According to r2SCAN+rVV10, a lone Re atom on free-standing trigonal-prismatic (1H) monolayer MoS2 with two O replacing the stacked S pair of one column (adsorption configuration, supercell of 81 atoms excluding the adatom) has an E_HOMO vs. vacuum level on the side with the atom of -5.15 eV and a lowest unoccupied level relative to vacuum on the atom side of -4.51 eV.
According to HSE06+rVV10 on r2SCAN+rVV10 geometries, one Ga atom on free-standing monolayer 1H-WS2 with two neighbouring S vacancies in the upper face (where it lands from above, in a periodic sheet of 79 atoms) has an E_HOMO vs. vacuum level on the side with the atom of -5.42 eV and a lowest unoccupied level relative to vacuum on the atom side of -4.50 eV.
According to HSE06+rVV10 on r2SCAN+rVV10 geometries, one Sr atom on free-standing monolayer 1H-MoSe2 with a vacancy of one Mo and all its six Se neighbours (where it lands, in a periodic sheet of 74 atoms) has an E_HOMO vs. vacuum level on the side with the atom of -5.38 eV and a lowest unoccupied level relative to vacuum on the atom side of -4.80 eV.
According to r2SCAN+rVV10, one scandium atom on free-standing monolayer 1H-WS2 with a vacancy of one tungsten and all its six sulfur neighbours (adsorption configuration, supercell of 74 atoms excluding the adatom) has an E_HOMO vs. vacuum level on the side with the atom of -5.68 eV and a lowest unoccupied level relative to vacuum on the atom side of -5.28 eV.